{"compound": "RuSi", "space_group": "#221", "system": "relaxed [111] tensile loading at a fixed hydrostatic pressure of 8 GPa, with the pressurized crystal as the stress and strain reference", "method": "DFT-r2SCAN", "remark": "past the first instability in r2SCAN", "bond distance r_Ru–Si (bond with the largest elongation, ε_tensile = 25%) [Å]": 3.125, "bond distance r_Ru–Si (bond with the largest elongation, ε_tensile = 27.5%) [Å]": 3.188, "bond distance r_Ru–Si (bond with the largest elongation, ε_tensile = 30%) [Å]": 3.250, "bond distance r_Ru–Si (bond with the largest elongation, ε_tensile = 32.5%) [Å]": 3.313}